Computed values

compound	symmetry	case	method	cell volume per atom [A^3/atom]
WAs	Pnma	biaxial ε∥ = +2%, (001) plane	DFT-HSE06	16